Calculated properties

compound; symmetry; case; theory; remark; result
Ba5P2OS; Cmc21, no. 36; -; r2SCAN+rVV10; without LO-TO splitting; highest optical phonon frequency at Γ 377 cm-1
yttrium bismuth oxide YBiO4; C2/c, no. 15; at 300 K; DFT (r2SCAN); -; "cutoff frequency for 50% of the phonon heat transport 58 cm-1; cutoff frequency for 90% of the phonon heat transport 251 cm-1"
L10 MnPd; -; -; DFT (PBEsol); -; "plasma frequency per spin channel 1.7 eV; single-spin density of states at the Fermi energy 0.085 per eV per atom; λep in each spin channel 0.048; electron–phonon transport coupling constant λtr for carriers of either spin 0.065"
copper cadmium indium selenide Cu2CdIn2Se5; Cm, no. 8; electron carriers; r2SCAN + spin-orbit coupling; The undoped crystal's own electrons and holes change the coefficient by 10 μV/K or more up to 10¹⁸ per cm³ at 300 K, up to 10¹⁹ at 600 K and up to 10¹⁹ at 900 K, and the second set's often at heavier doping and lower temperature too. Those values hang on the gap, and on giving electrons and holes the same relaxation time. r2SCAN can close a real gap. HSE06 gives these bands a gap of 0.58 eV; "absolute Seebeck coefficient S(T = 900 K) at doping level N = 1e+18 cm⁻³ -58 μV K⁻¹; absolute Seebeck coefficient S(T = 900 K) at doping level N = 1e+19 cm⁻³ -74 μV K⁻¹"
HgInPSe; R3m, no. 160; at 300 K; r2SCAN+rVV10; -; "single-grain lattice thermal conductivity κl (a axis, 100 nm grain) 1.8 W m-1 K-1; grain-interior phonon thermal conductivity parallel to b at 100 nm grain size 1.8 W m-1 K-1; lattice thermal conductivity κL of an individual 100 nm crystallite along the c axis 0.85 W m-1 K-1"
Mg6GeO8; Fm-3m, no. 225; -; DFT (r2SCAN); -; "position of the strongest Raman peak 630 cm-1; area % of the strongest Raman peak 81; absolute Raman efficiency of the dominant peak 49 ×10⁻⁹ per cm per sr; Raman scattering efficiency dS/dΩ summed over all modes 60 ×10⁻⁹ per cm per sr; average electronic dielectric constant 2.99"
SiTe2; I-42d, no. 122; at 600 K; r2SCAN+rVV10; -; "cutoff frequency for 50% of the phonon heat transport 35 cm-1; cutoff frequency for 90% of the phonon heat transport 104 cm-1"
LiErSe2; R-3m; -; DFT (r2SCAN); -; "lithium phonon band centre 183 cm-1; erbium phonon band centre 102 cm-1; selenium phonon band centre 138 cm-1"
mercury tin sulfide HgSnS; P3m1, no. 156; -; r2SCAN+rVV10; -; formation enthalpy -0.21 eV atom⁻¹
titanium tin oxide TiSnO3; I4/m, no. 87; -; r2SCAN+rVV10; has imaginary modes; "minimum phonon frequency (negative if imaginary) -45 cm-1; largest phonon frequency in the Brillouin zone 835 cm-1"
GaSiPS; P3m1, no. 156; at 600 K; r2SCAN+rVV10; -; "lattice thermal conductivity along the a axis 26 W m-1 K-1; κL,b 26 W m-1 K-1; κL along c 1.4 W m-1 K-1"
Zn5TeSe4; R3m, no. 160; -; DFT (r2SCAN); -; ε(0) 9.9
SrSbO2Cl; Cmcm, no. 63; at 600 K; DFT (r2SCAN); -; "median speed of the phonons responsible for heat conduction along the easiest heat-flow direction 2.6 km s⁻¹; median τph (heat carriers, highest-κ direction) 3.1 ps"
calcium copper magnesium oxide CaCuMg14O16; Pmmm, no. 47; at 300 K; DFT (r2SCAN); -; "lattice thermal conductivity 18 W m-1 K-1; lattice thermal conductivity without isotope scattering 19 W m-1 K-1; phonon thermal conductivity κph in grains of size 100 nm 8.2 W m-1 K-1; lattice contribution to the thermal diffusivity 5.6 mm²/s; volumetric heat capacity at constant volume 3.26 MJ/(m³ K); heat-capacity-weighted relative anharmonic linewidth (% of phonon frequency) 1.3"
magnesium zinc oxide Mg4ZnO5; C2/m, no. 12; electron carriers; HSE06 + spin-orbit coupling; -; "absolute Seebeck coefficient S(T = 900 K) at doping level N = 1e+18 cm⁻³ -500 μV K⁻¹; absolute Seebeck coefficient S(T = 900 K) at doping level N = 1e+19 cm⁻³ -304 μV K⁻¹; absolute Seebeck coefficient S(T = 900 K) at doping level N = 1e+20 cm⁻³ -129 μV K⁻¹"
RbAlAs2O7; P-1, no. 2; -; DFT (r2SCAN); -; ωLO,max 998 cm-1